Calculated properties

formula, symmetry, system, method, remark, density of states within about 0.4 eV of the Fermi level [states/eV per atom]
Zr5AgSn3, P63/mcm, "Au_Ag center, 1 out of 4", DFT-r2SCAN, -, 0.693
Ta5Mn, Cmmm, -, DFT-r2SCAN, -, 0.944
LaHfAu2Ga2, Amm2, "Vac_Au^0 center, 24-atom supercell", r2SCAN+SOC, "doubtful: the average over energy may be far from the value at the Fermi level itself, and can even change the other way", 0.611
Y8Ge3SbTe4, R-3m, "Te_Ge^0 center, 32-atom supercell", DFT-HSE06, -, 0.234